Formula; Space group; System; Theory; Remark; Substitution energy [eV]
Ga4Al3As7; P1; Te substituting for As (site 6 of 7), 1 in 14; PBE; doubtful: it includes the strain energy of another functional's geometry; 1.10